DFT results

formula; space group; case; expt.; functional; remark; electron effective mass [m_e]
VGaO₄; Cmmm; -; -; r²SCAN; -; 0.82
C₁₄H₁₀N₄O₄; P1̄; -2.4% uniaxial strain along [100], other dimensions held; -; LDA; -; 3.32
Sr₆AsP₂At₃; C2/m; +2% uniaxial strain along [100]; -; SCAN; doubtful; 0.45
W₂PbSrS₈; I4̄; -; -; AK13; doubtful; 1.51
Ga₂TeS; R3m; -3% uniaxial strain along [1-100], other dimensions held; -; r²SCAN+D3(BJ); doubtful; 0.19
Mg3Cd3S4Se2; P3m1; -; -; r²SCAN; -; 0.21
CsPbCO3H; P-6m2; at 1.5 GPa; -; LDA; -; 0.09
Bi₃Mg₄Rb; P4/mmm; -; -; HSE06; doubtful; 0.36
GeH3F2NOS; P-1; at 0.5 GPa; -; HSE06+D3; doubtful; 0.76
C₆N₆O₃; P2₁; at 2 GPa; -; HSE06+D3; -; 2.24
Cu₃Na₃As₂Se₂S₆; P1; on the lattice of Na3Cu3P2Se2S6; -; optB88-vdW; -; 0.28
C₄H₁₀; P2₁/c; -1.2% biaxial strain in the (001) plane; -; SCC-DFTB+LJ (tight binding); doubtful; 1.20
XeC₂O₄F₂; C2/m; at 0.5 GPa; -; HSE06+D3(BJ); -; 2.05
C6H10Br2N2Pt; P21/c; -; -; HSE06+D3; -; 3.71
BeCd₅S₃Te₃; Cm; -1.2% biaxial strain in the (001) plane; -; PBEsol; -; 0.12
C6H9N3S2; P21; -3% biaxial strain in the (001) plane; -; HSE06+D3(BJ); doubtful: the cell isn't fully relaxed; 1.66
InS; Pnnm; +3% uniaxial strain along [100]; unstrained InS (orthorhombic, Pnnm): electron mass 0.4 m_e; GLLB-SC; -; 0.65
SnTl₂F₂Cl₄; C2/m; +2% biaxial strain in the (001) plane; -; rev-vdW-DF2; -; 0.86
V₂TiSrO₈; P3̄m1; +3.6% biaxial strain in the (11-20) plane, other dimensions held; -; PBEsol; -; 1.07
Rh₃IrTi₄As₄; P4̄3m; on the lattice of Hf4IrRh3As4; -; rSCAN; -; 0.68
C10H10O2S2; C2/c; -; -; r²SCAN+rVV10; -; 2.29
C₁₃H₁₆Ru; P2₁2₁2₁; at 4 GPa; -; HISS; -; 3.20
SnBa₃O₅; P4̄3m; on the lattice of Ba3GeO5; -; LDA; -; 0.41
K2NiF4-type Ca2GeO4; I4/mmm; +0.75% biaxial strain in the (001) plane; -; HSE06; -; 0.41
Cu₂SrO₂; I4₁/amd; -1% biaxial strain in the (100) plane; -; HLE16; -; 0.81
C₁₂O₁₂Ru₄S₄; I4̄3m; -; -; r²SCAN+rVV10; doubtful; 3.47
C₁₂H₆Se₆; C2/c; -; -; PBEsol+D3(BJ); -; 2.38
Pb4CdS2Se3; R3m; at 2 GPa; -; PBEsol; doubtful: the gap is so narrow that the bands may be inverted; 0.20
LaOBr; P4/nmm; -; -; HSE06+D3; -; 0.55
SiN₂; Pa3̄; -; -; mBEEF; -; 0.63
Ag2InGaO4; P312; -; -; r²SCAN; -; 0.32
CaSrBa₂Li₄P₄; C2/m; +0.75% uniaxial strain along [100]; -; PBEsol; doubtful; 0.45